Simulation summary

Crystal	Theory	Remark	Formation energy relative to gas-phase Al(N(CH3)2)2Cp [eV]	E_f (vs. Al(s), CH4(g), NH3(g), H2(g)) [eV]
Al(N(CH3)2)2Cp adsorbed on Al-terminated θ-CuAl2(001)	optB88-vdW//rev-vdW-DF2	the same calculation in rev-vdW-DF2 missed its lab check	-2.74	6.18